First-principles data

Q: What does Boltzmann equation in PET-MAD, on a structure that the potential relaxed and DFT didn't give for La2O10Se3 [No. 15] (temperature: 300)?
A: The average lattice thermal conductivity at 300 K from the Boltzmann transport equation with a machine-learned potential is 0.88 W/mK, the largest eigenvalue of the κ_l tensor at 300 K (MLIP + BTE) is 1.04 W/mK, the lowest directional lattice thermal conductivity at 300 K from the Boltzmann transport equation with a machine-learning interatomic potential is 0.68 W/mK, the ratio of largest to smallest principal lattice thermal conductivity at 300 K from the phonon Boltzmann equation with a machine-learnt potential is 1.54, the isotopically pure mean κ_L at 300 K (MLIP, BTE) is 0.88 W/mK and the mean relative phonon linewidth at 300 K (BTE, machine-learning potential) is 4.91 %.

Task: estimate the Boltzmann equation in PET-MAD, on a structure that the potential relaxed and DFT didn't result for AlBa3LaO8Si [No. 7] (temperature: 300).
Answer: average lattice thermal conductivity at 300 K from the Boltzmann transport equation with a machine-learned potential 1.14 W/mK, largest eigenvalue of the κ_l tensor at 300 K (MLIP + BTE) 1.31 W/mK, lowest directional lattice thermal conductivity at 300 K from the Boltzmann transport equation with a machine-learning interatomic potential 0.88 W/mK, ratio of largest to smallest principal lattice thermal conductivity at 300 K from the phonon Boltzmann equation with a machine-learnt potential 1.48, isotopically pure mean κ_L at 300 K (MLIP, BTE) 1.15 W/mK and mean relative phonon linewidth at 300 K (BTE, machine-learning potential) 4.12 %

Task: estimate the Boltzmann equation in PET-MAD, on a structure that the potential relaxed and DFT didn't result for O4RhV [No. 63] (temperature: 300, grain: 50).
Answer: average lattice thermal conductivity at 300 K from the Boltzmann transport equation with a machine-learned potential 26.77 W/mK, largest eigenvalue of the κ_l tensor at 300 K (MLIP + BTE) 33.56 W/mK, lowest directional lattice thermal conductivity at 300 K from the Boltzmann transport equation with a machine-learning interatomic potential 22.46 W/mK, ratio of largest to smallest principal lattice thermal conductivity at 300 K from the phonon Boltzmann equation with a machine-learnt potential 1.49, isotopically pure mean κ_L at 300 K (MLIP, BTE) 26.80 W/mK and mean relative phonon linewidth at 300 K (BTE, machine-learning potential) 0.85 %

Task: estimate the Boltzmann equation in PET-OMat, on a structure that the potential relaxed and DFT didn't result for BaFeO6PtRh [No. 149] (temperature: 300).
Answer: average lattice thermal conductivity at 300 K from the Boltzmann transport equation with a machine-learned potential 3.41 W/mK, largest eigenvalue of the κ_l tensor at 300 K (MLIP + BTE) 4.50 W/mK, lowest directional lattice thermal conductivity at 300 K from the Boltzmann transport equation with a machine-learning interatomic potential 1.23 W/mK, ratio of largest to smallest principal lattice thermal conductivity at 300 K from the phonon Boltzmann equation with a machine-learnt potential 3.64, isotopically pure mean κ_L at 300 K (MLIP, BTE) 3.42 W/mK and mean relative phonon linewidth at 300 K (BTE, machine-learning potential) 2.23 %

Q: What does Boltzmann equation in PET-OMat, on a structure that the potential relaxed and DFT didn't give for Cu2O4Y [No. 88] (temperature: 300)?
A: The average lattice thermal conductivity at 300 K from the Boltzmann transport equation with a machine-learned potential is 11.11 W/mK, the largest eigenvalue of the κ_l tensor at 300 K (MLIP + BTE) is 11.49 W/mK, the lowest directional lattice thermal conductivity at 300 K from the Boltzmann transport equation with a machine-learning interatomic potential is 10.92 W/mK, the ratio of largest to smallest principal lattice thermal conductivity at 300 K from the phonon Boltzmann equation with a machine-learnt potential is 1.05, the isotopically pure mean κ_L at 300 K (MLIP, BTE) is 11.17 W/mK and the mean relative phonon linewidth at 300 K (BTE, machine-learning potential) is 1.35 %.

Task: estimate the Boltzmann equation in PET-MAD, on a structure that the potential relaxed and DFT didn't result for AsRbSb [No. 12] (temperature: 300).
Answer: average lattice thermal conductivity at 300 K from the Boltzmann transport equation with a machine-learned potential 1.10 W/mK, largest eigenvalue of the κ_l tensor at 300 K (MLIP + BTE) 1.99 W/mK, lowest directional lattice thermal conductivity at 300 K from the Boltzmann transport equation with a machine-learning interatomic potential 0.63 W/mK, ratio of largest to smallest principal lattice thermal conductivity at 300 K from the phonon Boltzmann equation with a machine-learnt potential 3.16, isotopically pure mean κ_L at 300 K (MLIP, BTE) 1.10 W/mK and mean relative phonon linewidth at 300 K (BTE, machine-learning potential) 2.40 %

Q: What does Boltzmann equation in PET-MAD, on a structure that the potential relaxed and DFT didn't give for O4SnZr [No. 47] (temperature: 300)?
A: The average lattice thermal conductivity at 300 K from the Boltzmann transport equation with a machine-learned potential is 23.11 W/mK, the largest eigenvalue of the κ_l tensor at 300 K (MLIP + BTE) is 31.79 W/mK, the lowest directional lattice thermal conductivity at 300 K from the Boltzmann transport equation with a machine-learning interatomic potential is 18.76 W/mK, the ratio of largest to smallest principal lattice thermal conductivity at 300 K from the phonon Boltzmann equation with a machine-learnt potential is 1.69, the isotopically pure mean κ_L at 300 K (MLIP, BTE) is 23.78 W/mK and the mean relative phonon linewidth at 300 K (BTE, machine-learning potential) is 1.30 %.

Task: estimate the Boltzmann equation in PET-MAD, on a structure that the potential relaxed and DFT didn't result for FSY [No. 62] (temperature: 300).
Answer: average lattice thermal conductivity at 300 K from the Boltzmann transport equation with a machine-learned potential 3.64 W/mK, largest eigenvalue of the κ_l tensor at 300 K (MLIP + BTE) 4.96 W/mK, lowest directional lattice thermal conductivity at 300 K from the Boltzmann transport equation with a machine-learning interatomic potential 2.34 W/mK, ratio of largest to smallest principal lattice thermal conductivity at 300 K from the phonon Boltzmann equation with a machine-learnt potential 2.11, isotopically pure mean κ_L at 300 K (MLIP, BTE) 3.65 W/mK and mean relative phonon linewidth at 300 K (BTE, machine-learning potential) 2.38 %

Q: What does Boltzmann equation in PET-MAD, on a structure that the potential relaxed and DFT didn't give for As8Ba11BiGa [No. 45] (temperature: 300)?
A: The average lattice thermal conductivity at 300 K from the Boltzmann transport equation with a machine-learned potential is 0.38 W/mK, the largest eigenvalue of the κ_l tensor at 300 K (MLIP + BTE) is 0.40 W/mK, the lowest directional lattice thermal conductivity at 300 K from the Boltzmann transport equation with a machine-learning interatomic potential is 0.36 W/mK, the ratio of largest to smallest principal lattice thermal conductivity at 300 K from the phonon Boltzmann equation with a machine-learnt potential is 1.10, the isotopically pure mean κ_L at 300 K (MLIP, BTE) is 0.38 W/mK and the mean relative phonon linewidth at 300 K (BTE, machine-learning potential) is 5.08 %.

Q: What does Boltzmann equation in PET-MAD, on a structure that the potential relaxed and DFT didn't give for CsHfKN3OTa [No. 61] (temperature: 300)?
A: The average lattice thermal conductivity at 300 K from the Boltzmann transport equation with a machine-learned potential is 1.19 W/mK, the largest eigenvalue of the κ_l tensor at 300 K (MLIP + BTE) is 1.25 W/mK, the lowest directional lattice thermal conductivity at 300 K from the Boltzmann transport equation with a machine-learning interatomic potential is 1.14 W/mK, the ratio of largest to smallest principal lattice thermal conductivity at 300 K from the phonon Boltzmann equation with a machine-learnt potential is 1.09, the isotopically pure mean κ_L at 300 K (MLIP, BTE) is 1.19 W/mK and the mean relative phonon linewidth at 300 K (BTE, machine-learning potential) is 4.19 %.

Task: estimate the Boltzmann equation in PET-MAD, on a structure that the potential relaxed and DFT didn't result for In2LiPSTe [No. 44] (temperature: 300).
Answer: average lattice thermal conductivity at 300 K from the Boltzmann transport equation with a machine-learned potential 12.31 W/mK, largest eigenvalue of the κ_l tensor at 300 K (MLIP + BTE) 16.48 W/mK, lowest directional lattice thermal conductivity at 300 K from the Boltzmann transport equation with a machine-learning interatomic potential 5.09 W/mK, ratio of largest to smallest principal lattice thermal conductivity at 300 K from the phonon Boltzmann equation with a machine-learnt potential 3.23, isotopically pure mean κ_L at 300 K (MLIP, BTE) 12.65 W/mK and mean relative phonon linewidth at 300 K (BTE, machine-learning potential) 0.91 %

Q: What does Boltzmann equation in PET-MAD, on a structure that the potential relaxed and DFT didn't give for AlSrTe4Y [No. 62] (temperature: 300)?
A: The average lattice thermal conductivity at 300 K from the Boltzmann transport equation with a machine-learned potential is 1.34 W/mK, the largest eigenvalue of the κ_l tensor at 300 K (MLIP + BTE) is 1.72 W/mK, the lowest directional lattice thermal conductivity at 300 K from the Boltzmann transport equation with a machine-learning interatomic potential is 0.95 W/mK, the ratio of largest to smallest principal lattice thermal conductivity at 300 K from the phonon Boltzmann equation with a machine-learnt potential is 1.81, the isotopically pure mean κ_L at 300 K (MLIP, BTE) is 1.35 W/mK and the mean relative phonon linewidth at 300 K (BTE, machine-learning potential) is 1.68 %.

Task: estimate the Boltzmann equation in PET-MAD, on a structure that the potential relaxed and DFT didn't result for Ag3In2O12V3 [No. 230] (temperature: 300).
Answer: average lattice thermal conductivity at 300 K from the Boltzmann transport equation with a machine-learned potential 1.24 W/mK, largest eigenvalue of the κ_l tensor at 300 K (MLIP + BTE) 1.24 W/mK, lowest directional lattice thermal conductivity at 300 K from the Boltzmann transport equation with a machine-learning interatomic potential 1.24 W/mK, ratio of largest to smallest principal lattice thermal conductivity at 300 K from the phonon Boltzmann equation with a machine-learnt potential 1.00, isotopically pure mean κ_L at 300 K (MLIP, BTE) 1.25 W/mK and mean relative phonon linewidth at 300 K (BTE, machine-learning potential) 5.23 %

Q: What does Boltzmann equation in PET-MAD, on a structure that the potential relaxed and DFT didn't give for CaRe2O8 [I-4] (temperature: 300)?
A: The average lattice thermal conductivity at 300 K from the Boltzmann transport equation with a machine-learned potential is 1.18 W/mK, the largest eigenvalue of the κ_l tensor at 300 K (MLIP + BTE) is 1.23 W/mK, the lowest directional lattice thermal conductivity at 300 K from the Boltzmann transport equation with a machine-learning interatomic potential is 1.15 W/mK, the ratio of largest to smallest principal lattice thermal conductivity at 300 K from the phonon Boltzmann equation with a machine-learnt potential is 1.07, the isotopically pure mean κ_L at 300 K (MLIP, BTE) is 1.18 W/mK and the mean relative phonon linewidth at 300 K (BTE, machine-learning potential) is 5.28 %.

Q: What does Boltzmann equation in PET-MAD, on a structure that the potential relaxed and DFT didn't give for BePd2S3 [No. 119] (temperature: 300)?
A: The average lattice thermal conductivity at 300 K from the Boltzmann transport equation with a machine-learned potential is 37.14 W/mK, the largest eigenvalue of the κ_l tensor at 300 K (MLIP + BTE) is 46.08 W/mK, the lowest directional lattice thermal conductivity at 300 K from the Boltzmann transport equation with a machine-learning interatomic potential is 19.27 W/mK, the ratio of largest to smallest principal lattice thermal conductivity at 300 K from the phonon Boltzmann equation with a machine-learnt potential is 2.39, the isotopically pure mean κ_L at 300 K (MLIP, BTE) is 40.39 W/mK and the mean relative phonon linewidth at 300 K (BTE, machine-learning potential) is 0.37 %.

Q: What does Boltzmann equation in PET-MAD, on a structure that the potential relaxed and DFT didn't give for BaLa2O5Zn [No. 140] (temperature: 300)?
A: The average lattice thermal conductivity at 300 K from the Boltzmann transport equation with a machine-learned potential is 2.48 W/mK, the largest eigenvalue of the κ_l tensor at 300 K (MLIP + BTE) is 2.69 W/mK, the lowest directional lattice thermal conductivity at 300 K from the Boltzmann transport equation with a machine-learning interatomic potential is 2.38 W/mK, the ratio of largest to smallest principal lattice thermal conductivity at 300 K from the phonon Boltzmann equation with a machine-learnt potential is 1.13, the isotopically pure mean κ_L at 300 K (MLIP, BTE) is 2.49 W/mK and the mean relative phonon linewidth at 300 K (BTE, machine-learning potential) is 3.52 %.